compound	space group	theory	result
LiCO2Br	Pmmn	r2SCAN+rVV10	electron effective mass along c 0.46 mₑ; electron effective mass along the a axis 0.50 mₑ; effective mass of electrons along the crystallographic b axis 0.65 mₑ
RhGeTe	Pbca	DFT-r2SCAN	electron effective mass along the a axis 0.31 mₑ; effective mass of electrons along the crystallographic b axis 0.68 mₑ; electron effective mass along c 1.1 mₑ
K2HfSnS4	P2/m	r2SCAN+rVV10	effective mass of electrons along the crystallographic b axis 0.28 mₑ; m_e* (2° from [101]) 1.1 mₑ; m_e* (5° from [10−1]) 20 mₑ
Ba2CuMo2F14	C2/c	r2SCAN+U	effective mass of electrons along the crystallographic b axis 21 mₑ